rhombohedral AuCu2Sn4 (space group R-3m, rhombohedral)
functional: optB88-vdW
calculated band gap: 0.00 eV

tetragonal Pd4Au4Ag (space group I4/mmm, tetragonal)
functional: hybrid DFT (HSE06)
calculated band gap: 0.00 eV

thortveitite-type cobalt(II) pyroarsenate(110), 5.0 Å film
functional: HISS
calculated band gap: 4.97 eV

Fe5Ni6Ge, slab model of the (001) surface, about 10 Å thick (on the ordered crystal's own axes), with Mn for the outermost Fe
functional: hybrid DFT (HSE06)
calculated band gap: 0.00 eV

Ga3AlPAs3 (space group P3m1), (11-20) surface, 4.0 Å film
functional: hybrid DFT (HSE06)
calculated band gap: 2.61 eV

Ta4Ru3Al (space group P4/mmm)
functional: r2SCAN+D3(BJ)-ATM
calculated band gap: 0.00 eV

hexagonal TaSn2(0001) (space group P6422, hexagonal), 14.8 Å film
functional: HSEsol+SOC
calculated band gap: 0.00 eV

HfTa2Rh3Zn6 (space group Cmm2)
functional: HSE12
calculated band gap: 0.00 eV

tetragonal Zr3Mn2Zn(110) (space group P4/mmm, tetragonal), 4.5 Å film
functional: DFT (r2SCAN)
calculated band gap: 0.00 eV

monoclinic Cu3Pd5Sn3 (space group Cm, monoclinic)
functional: hybrid DFT (HSE06)
calculated band gap: 0.00 eV

Ni2ZrGe2 (space group P4/nmm), (100) surface, 3.8 Å film
functional: DFT (r2SCAN)
calculated band gap: 0.00 eV

triclinic Cu2Mo2O7 (space group P-1, triclinic)
functional: hybrid DFT (HSE06)
calculated band gap: 1.31 eV

rhombohedral K5CuBi2 (space group R-3m, rhombohedral)
functional: r2SCANh
calculated band gap: 1.02 eV

hexagonal Ca6NiAs2(10-10) (space group P-62m, hexagonal), 6.8 Å film
functional: HISS
calculated band gap: 0.00 eV

rhombohedral Ta4Nb3(0001) (space group R-3m, rhombohedral), 13.2 Å film
functional: r2SCAN+SOC
calculated band gap: 0.00 eV

TaAl6, slab model of the (101) surface, about 8 Å thick ({771} on the underlying cubic axes)
functional: HSEsol
calculated band gap: 0.00 eV

MnPt5 (space group Cmmm), (010) surface, 11.7 Å film
functional: hybrid DFT (HSE06)
calculated band gap: 0.00 eV

L21 TiCo2Al(110), 8.1 Å film
functional: DFT (r2SCAN)
calculated band gap: 0.00 eV

orthorhombic TaNbMo2 (space group Cmm2, orthorhombic)
functional: hybrid DFT (HSE06)
calculated band gap: 0.00 eV

Ti4C3Bi (space group R-3m)
functional: HSE12
calculated band gap: 0.00 eV

hexagonal Ta (tantalum metal) (space group P63/mmc, hexagonal)
functional: rev-vdW-DF2
calculated band gap: 0.00 eV
measured: Ta (Im-3m): band gap 0 eV (a metal, no gap)

NbPd, slab model of the (100) surface, about 9 Å thick (on the ordered crystal's own axes)
functional: HSEsol
calculated band gap: 0.00 eV

tetragonal Ga2AlNP2 (space group I-4m2, tetragonal)
functional: HISS
calculated band gap: 1.90 eV

rhombohedral HfSn2Se6 (space group R-3, rhombohedral), two-dimensional crystal, 1 layer
functional: HSE06+D3
calculated band gap: 1.17 eV

Sc2AlB3N6 (space group P31m)
functional: GW (G₀W₀@PBEsol)
calculated band gap: 3.50 eV

orthorhombic V3W2Mo3(100) (space group Immm, orthorhombic), 4.6 Å film
functional: hybrid DFT (HSE06)
calculated band gap: 0.00 eV

Ti4InGeN2 (space group P-6m2), (11-20) surface, 6.0 Å film
functional: r2SCAN+SOC
calculated band gap: 0.00 eV

hexagonal BaCaAs2(11-20) (space group P-6m2, hexagonal), 9.4 Å film
functional: r2SCAN+D4
calculated band gap: 0.00 eV

ZrCr6Ge6 (space group P6/mmm), (10-11) surface, 7.6 Å film
functional: r2SCAN+rVV10
remark: doubtful
calculated band gap: 0.00 eV

triclinic Cs2CuNiAs2 (space group P1, triclinic)
functional: HISS
calculated band gap: 0.00 eV

trigonal LaYSn2Sb2O12 (space group P31m, trigonal)
functional: hybrid DFT (HSE06)
calculated band gap: 3.58 eV

HfSnPtS2Se4 (space group Cm)
functional: rev-vdW-DF2
calculated band gap: 0.70 eV